{"formula": "one Bi adatom on free-standing monolayer 1T-PtSe2 with one Pt vacancy", "case": "adsorbed from below", "xc": "r2SCAN+rVV10", "remark": "this method missed its lab check", "height above the sheet's mid-plane [Å]": -1.72}
{"formula": "Sb adatom on a free-standing 1H-WS2 monolayer with a nearest-neighbour S divacancy in the top layer", "case": "adsorbed from below", "xc": "r2SCAN+rVV10", "remark": "this method missed its lab check", "height above the sheet's mid-plane [Å]": -4.00}
{"formula": "Bi adatom on free-standing 1H-WSe2 monolayer with a WSe_3 vacancy cut from the upper face, one W removed with three of its Se neighbours", "case": "adsorbed from above", "xc": "r2SCAN+rVV10", "remark": "this method missed its lab check", "height above the sheet's mid-plane [Å]": 1.84}
{"formula": "one Fe atom on free-standing monolayer 1H-MoS2 with O in place of one S of the upper face", "case": "where it lands from above", "xc": "r2SCAN+rVV10", "remark": "this method missed its lab check", "height above the sheet's mid-plane [Å]": 2.44}
{"formula": "isolated Na atom on defective free-standing ML 1H-NbS2 (one V_S, upper S sublayer)", "case": "at the transition state for crossing the sheet", "xc": "rev-vdW-DF2", "height above the sheet's mid-plane [Å]": -0.65, "Bader charge of Na [e]": 0.78, "Hirshfeld moment of Na [μB]": 0.00, "net spin moment [μB]": 0, "shortest Na-S distance [Å]": 2.39, "shortest Na-Nb distance [Å]": 3.08}
{"formula": "one Zr atom on unsupported monolayer h-BN with one missing N atom", "case": "at the transition state for crossing the sheet", "xc": "r2SCAN+rVV10", "height above the sheet's mid-plane [Å]": 0.02, "Bader charge of Zr [e]": 1.76, "Hirshfeld moment of Zr [μB]": 0.25, "net spin moment [μB]": 1, "shortest Zr-N distance [Å]": 2.04, "shortest Zr-B distance [Å]": 2.10}
{"formula": "one In atom on free-standing monolayer h-BN with a 21.8° tilt boundary of pentagons and heptagons, with B-B bonds", "case": "where it lands from below", "xc": "r2SCAN+rVV10", "remark": "this method missed its lab check", "height above the sheet's mid-plane [Å]": -2.39}
{"formula": "single Mg atom on free-standing monolayer 1H-WSe2 with one Se of the top layer substituted by O", "case": "adsorbed from below", "xc": "r2SCAN+rVV10", "remark": "this method missed its lab check", "height above the sheet's mid-plane [Å]": -4.26}
{"formula": "single Ta atom on free-standing monolayer 1H-MoSe2 with one Se of the top layer substituted by O", "case": "adsorbed from above", "xc": "r2SCAN+rVV10", "remark": "this method missed its lab check; the atom pulls one of the sheet's from its place", "height above the sheet's mid-plane [Å]": 2.00}
{"formula": "single Mo atom on a free-standing 1H-MoS2 sheet one layer thick, with one S vacancy on its upper face, stretched 4% biaxially", "case": "at the transition state for crossing the sheet", "xc": "r2SCAN+rVV10", "remark": "the top is a crossing of two electronic states; a lower path may be missing", "height above the sheet's mid-plane [Å]": -1.10, "Bader charge of Mo [e]": 0.98, "Hirshfeld moment of Mo [μB]": 0.56, "net spin moment [μB]": 2, "shortest Mo-S distance [Å]": 2.30, "shortest Mo-Mo distance [Å]": 2.37}
{"formula": "one Rh atom on free-standing monolayer 1T-SnS2 with one S vacancy in the upper face", "case": "where it lands from above", "xc": "r2SCAN+rVV10", "remark": "this method missed its lab check", "height above the sheet's mid-plane [Å]": 1.65}
{"formula": "one Mg atom on free-standing monolayer GaS with one S vacancy in the upper face", "case": "where it lands from above", "xc": "r2SCAN+rVV10", "remark": "this method missed its lab check", "height above the sheet's mid-plane [Å]": 2.92}
{"formula": "single Rh atom on free-standing monolayer 1H-TaS2 with one S of the top layer substituted by O", "case": "at the transition state for crossing the sheet", "xc": "rev-vdW-DF2", "height above the sheet's mid-plane [Å]": 0.86, "Bader charge of Rh [e]": -0.01, "Hirshfeld moment of Rh [μB]": 0.00, "net spin moment [μB]": 0, "shortest Rh-O distance [Å]": 2.27, "shortest Rh-Ta distance [Å]": 2.41}
{"formula": "1T-TiS2 monolayer, free-standing, with one top-side S point vacancy and one Al atom", "case": "adsorbed from below", "xc": "r2SCAN+rVV10", "remark": "this method missed its lab check", "height above the sheet's mid-plane [Å]": -2.51}
{"formula": "lone molybdenum atom on a free-standing one-layer h-BN membrane with a 21.8° pentagon/heptagon tilt grain boundary of the N-N bonded type", "case": "adsorbed from below", "xc": "r2SCAN+rVV10", "remark": "this method missed its lab check", "height above the sheet's mid-plane [Å]": -2.92}
{"formula": "Ru adatom on free-standing 1H-MoSe2 monolayer with a MoSe_3 vacancy cut from the upper face, one Mo removed with three of its Se neighbours", "case": "adsorbed from above", "xc": "r2SCAN+rVV10", "remark": "this method missed its lab check", "height above the sheet's mid-plane [Å]": 0.20}
{"formula": "single Li atom on free-standing monolayer 1H-WS2 with one S of the top layer substituted by O", "case": "adsorbed from above", "xc": "r2SCAN+rVV10", "remark": "this method missed its lab check", "height above the sheet's mid-plane [Å]": 2.67}
{"formula": "isolated Li atom on defective free-standing ML 1H-MoTe2 (one V_Te, upper Te sublayer)", "case": "adsorbed from below", "xc": "r2SCAN+rVV10", "remark": "this method missed its lab check", "height above the sheet's mid-plane [Å]": -3.42}
{"formula": "Pt adatom on free-standing 1H-MoS2 monolayer with a MoS_3 vacancy cut from the upper face, one Mo removed with three of its S neighbours", "case": "in its most strongly bound position", "xc": "r2SCAN+rVV10", "height above the sheet's mid-plane [Å]": -0.34, "Bader charge of Pt [e]": -0.21, "Hirshfeld moment of Pt [μB]": 0.00, "net spin moment [μB]": 0, "shortest Pt-S distance [Å]": 2.30, "shortest Pt-Mo distance [Å]": 2.91}
{"formula": "1T-ZrS2 monolayer, free-standing, with one top-side S point vacancy and one Mo atom", "case": "at the transition state for crossing the sheet", "xc": "r2SCAN+rVV10", "remark": "the top is a crossing of two electronic states", "height above the sheet's mid-plane [Å]": -0.58, "Bader charge of Mo [e]": 0.32, "shortest Mo-S distance [Å]": 2.23, "shortest Mo-Zr distance [Å]": 2.59, "deformation energy of the sheet [eV]": 4.24}
{"formula": "one Hf atom on free-standing monolayer 1H-WS2 with one S vacancy in the upper face", "case": "at the transition state for passing through", "xc": "r2SCAN+rVV10", "height above the sheet's mid-plane [Å]": -0.64, "Bader charge of Hf [e]": 1.60, "Hirshfeld moment of Hf [μB]": 0.00, "net spin moment [μB]": 0, "shortest Hf-S distance [Å]": 2.31, "shortest Hf-W distance [Å]": 2.55}
{"formula": "lone rhenium atom on a free-standing one-layer h-BN membrane with a 21.8° pentagon/heptagon tilt grain boundary of the B-B bonded type", "case": "adsorbed from above", "xc": "r2SCAN+rVV10", "remark": "this method missed its lab check", "height above the sheet's mid-plane [Å]": 2.16}
{"formula": "Li adatom on free-standing 1H-MoSe2 monolayer with a MoSe_3 vacancy cut from the upper face, one Mo removed with three of its Se neighbours", "case": "adsorbed from above", "xc": "r2SCAN+rVV10", "remark": "this method missed its lab check", "height above the sheet's mid-plane [Å]": 0.74}
{"formula": "one Ru adatom on free-standing monolayer 1T-PtSe2 with one Pt vacancy", "case": "adsorbed from below", "xc": "r2SCAN+rVV10", "remark": "this method missed its lab check", "height above the sheet's mid-plane [Å]": 0.18}